compound  symmetry  theory  result
Al2Ni2Y  P4/nmm  r2SCAN  small-sphere absorption in water over the 400–700 nm range 26 μm²/μm³; small-sphere absorption in water over the 700–1350 nm range 6.0 μm²/μm³
Be2B24C  C222  r2SCAN  c-axis hole mass m_h,c 0.50 mₑ; b-axis hole effective mass 1.8 mₑ; m_h* along a 2.1 mₑ